Computed values

ωB97M-V//ωB97X-D3(BJ) gives gaseous GaH(NMe3) (name: hydrido(trimethylamine)gallium) a ground-state spin multiplicity of 1.

ωB97M-V//ωB97X-D3(BJ) gives gaseous ZrOF⁻ (anion of: fluorooxozirconium) a ground-state spin multiplicity of 1.

ωB97M-V//ωB97X-D3(BJ) predicts that gaseous Co(acac) (name: (acetylacetonato)cobalt) has a ground-state spin multiplicity of 3.

ωB97M-V//PBE0-D3(BJ) gives gaseous Ir(MeCp)(chd) (chd: 1,3-cyclohexadiene) a ground-state spin multiplicity of 1.